First-principles data

When a Ga dangling bond with three N back-bonds plus an added F atom near the interface between Si$_3$N$_4$ and GaN(1-100) (0.6 Å into the GaN from interface 1) is calculated with DFT-HSE06 (remark: one site in one model; a metastable level; a lower structure may be missing; the passivant also bonds to other atoms; involves a charge at which the stack's own anions bond to each other; the carrier is trapped on other atoms nearby; this method missed its lab check), the (+2/+1) charge transition level above the VBM of GaN is 0.54 eV.
We ran DFT-r2SCAN on interstitial O near the Al$_2$SiO$_5$/GaN(0001) interface (3.1 Å into the amorphous Al2SiO5 from interface 2, the N face, (000-1), of GaN against Al2SiO5, bonded to 1 Al + 1 O at charge +1, bonded to 1 Al + 1 Si at charge -2) (remark: one site in one model; a metastable level in HSE06; the defect moves or rebonds away from this site; the same calculation in HSE06 missed its lab check) and found that its (0/-1) charge transition level above the VBM of GaN is 1.37 eV.